Computed values

HSE gives an O vacancy near the interface of amorphous SiO2 on amorphous InGaZnO4 (1.2 Å into the amorphous InGaZnO4 from interface 2, at a site bonded to 3 In) (remark: one site in one model; a metastable level; the glass itself may hold the carrier; not converged with the cell's size; an unsure charge correction; this method missed its lab check) a (-1/-2) charge transition level above the a-InGaZnO₄ VBM of 2.59 eV, a separation between the amorphous InGaZnO₄ conduction-band edge and the -1/-2 trap level, EC − Et of 0.03 eV, a (-1/-2) charge transition level above the a-SiO₂ VBM of 3.75 eV and a separation between the amorphous SiO₂ conduction-band edge and the -1/-2 trap level, EC − Et of 3.72 eV.
TASK predicts that N on O's site near the interface of amorphous Al2O3 on amorphous InGaZnO4 (2.7 Å into the amorphous InGaZnO4 from interface 2) (remark: one site in one model; includes a wider rearrangement of the stack; an unsure charge correction; the same calculation in HSE06 missed its lab check) has a (+3/+2) charge transition level above the a-InGaZnO₄ VBM of 1.13 eV.